DFT results

According to PBEsol, the band of the O-H stretch of hydrogen-bonded OH bonded to Si (one mode per cell) at the reacting site before the step O-H* + O-Hf(OMe)3* → (O)2Hf(OMe)2* + MeOH (earlier: Hf(OMe)4 monomer binds at O-H and loses OMe as MeOH) on amorphous SiO2 with 4.1 OH per nm² (1.5 nm² cell) (remark: one small patch, and a learned potential made the glass) has a mean length of the stretching bonds of 1.016 Å.